{"formula": "orthorhombic ScTiSi2", "sg": "Amm2, No. 38", "xc": "r²SCAN", "field gradient Vzz (Sc) [×10²¹ V/m²]": 0.45, "field gradient's asymmetry (Sc)": 0.39, "quadrupole coupling size (Sc) [MHz]": 2.41, "highest NQR line (Sc) [MHz]": 0.508, "field gradient Vzz (Ti) [×10²¹ V/m²]": 0.79, "field gradient's asymmetry (Ti)": 0.70}
{"formula": "tetragonal Ti2TaIr", "sg": "P4_2/mmc, No. 131", "xc": "r²SCAN", "mean Bader basin volume (Ti) [Å³]": 11.2, "mean Bader basin volume (Ta) [Å³]": 16.0, "mean Bader basin volume (Ir) [Å³]": 26.1}
{"formula": "orthorhombic CrAsO4", "sg": "Cmcm, No. 63", "xc": "r2SCAN+U", "bulk over shear modulus": 1.67, "longitudinal sound speed [km/s]": 6.62, "transverse sound speed [km/s]": 3.82, "mean sound speed [km/s]": 4.24, "Debye temperature [K]": 566, "minimum lattice thermal conductivity [W/(m K)]": 1.6}
{"formula": "Hf4CO", "sg": "P21/c", "xc": "r²SCAN", "mean interband ε2 from 800 to 2500 nm": 28}
{"formula": "tetragonal HfTa2Nb3", "sg": "P4/mmm, No. 123", "xc": "r²SCAN", "resistivity times mean free path along worst axis [×10⁻¹⁶ Ω m²]": 9.76}
{"formula": "monoclinic RbSrVSe4", "sg": "P2_1/m, No. 11", "xc": "r2SCAN+rVV10", "volume [Å³/atom]": 30.2}
{"formula": "rhombohedral Sr2BiIrO6", "sg": "R-3, No. 148", "xc": "r²SCAN", "bulk modulus [GPa]": 133}
{"formula": "monoclinic C10H10FeN12O2", "sg": "P2_1/c, No. 14", "xc": "r2SCAN+rVV10", "electron mass (along b) [m_e]": 1.8, "electron mass (at 7° from c) [m_e]": 1.8, "electron mass (at 7° from the normal to the bc plane) [m_e]": 7.7}
{"formula": "cubic MnFe3", "sg": "Pm-3n, No. 223", "xc": "r²SCAN", "magnetisation [T]": 1.14, "spin polarisation at Fermi level [%]": -45}
{"formula": "tetragonal Tl2HfBr5Cl", "sg": "I4mm, No. 107", "xc": "HSE", "calculated least direct gap [eV]": 4.09, "calculated band gap with spin-orbit coupling [eV]": 3.93, "calculated least direct gap with spin-orbit coupling [eV]": 3.95}
{"formula": "tetragonal Ba2SrTi2O7", "sg": "I4/mmm, No. 139", "xc": "r²SCAN", "field gradient Vzz (Ba) [×10²¹ V/m²]": 0.033, "field gradient's asymmetry (Ba)": 0.00, "quadrupole coupling size (Ba) [MHz]": 0.187, "highest NQR line (Ba) [MHz]": 0.094, "field gradient Vzz (Sr) [×10²¹ V/m²]": 0.58, "field gradient's asymmetry (Sr)": 0.00}
{"formula": "tetragonal YAgMo2O8", "sg": "I-4m2, No. 119", "xc": "r²SCAN", "formation energy [eV/atom]": -2.29}
{"formula": "rhombohedral MnPt3Sb8", "sg": "R-3, No. 148", "xc": "r²SCAN", "electrons per atom (filled shells, Sb 5p)": 3.3, "band centre from the Fermi level (filled shells, Sb 5p) [eV]": -3.12}
{"formula": "orthorhombic CaAgAu3", "sg": "Cmcm, No. 63", "xc": "r²SCAN", "field gradient Vzz (Ca) [×10²¹ V/m²]": 3.23, "field gradient's asymmetry (Ca)": 0.15, "quadrupole coupling size (Ca) [MHz]": 3.19, "highest NQR line (Ca) [MHz]": 0.682, "field gradient Vzz (Ag) [×10²¹ V/m²]": 11.3, "field gradient's asymmetry (Ag)": 0.41}
{"formula": "Rb2CeSb2O6", "sg": "C2/m", "xc": "r2SCAN+rVV10", "electrons per atom (filled shells, Sb 5s)": 1.4, "band centre from the valence band top (filled shells, Sb 5s) [eV]": -5.98, "electrons per atom (filled shells, Sb 5p)": 1.7, "band centre from the valence band top (filled shells, Sb 5p) [eV]": -2.73, "electrons per atom (filled shells, O 2p)": 4.9, "band centre from the valence band top (filled shells, O 2p) [eV]": -1.85}
{"formula": "orthorhombic Cr2IrB2", "sg": "Immm, No. 71", "xc": "r²SCAN", "resistivity times mean free path along worst axis [×10⁻¹⁶ Ω m²]": 20.7}